Within transition-state theory on rev-vdW-DF2//r2SCAN+rVV10, tricarbonyl(trimethylenemethane)ruthenium adsorbed on a full inhibitor layer of imidazole (bound by imidazole → C3H3N2* + ½ H2; 3.9 per nm²), less one molecule per cell, on clean TiN(100) (1.78 nm² cell) (remark: not checked against measurements; with estimated vibrations) is found to have an Arrhenius activation energy for molecular desorption (250 °C) of 1.05 eV, a log10 k_des (k_des in s⁻¹) for desorption of the intact molecule at 150 °C of 6.9, a log10 k_des (k_des in s⁻¹) for desorption of the intact molecule at 250 °C of 9.3 and a log10 k_des (k_des in s⁻¹) for desorption of the intact molecule at 350 °C of 10.9.
The reaction C4H11OSi* → CH3* + C3H8OSi* at a full inhibitor layer of methoxytrimethylsilane (bound by SiMe3(OMe) → SiC4H11O* + ½ H2; 2.6 per nm²) on bare Mo(110) (1.54 nm² cell) was studied in r2SCAN+rVV10 (remark: this method missed its lab check on layers' densities and losses; other bonds change too; the products may lie far above their lowest places), where its reaction energy to the adsorbed products equals 0.06 eV.